First-principles data

Q: What does r2SCAN+rVV10 give for BaLaCuTe$_{3}$ in Cmcm, No. 63?
A: The formation energy is -1.53 eV/atom.

Task: estimate the r2SCAN+U result for CsFeP2O7 in P21/c.
Answer: formation energy -2.40 eV/atom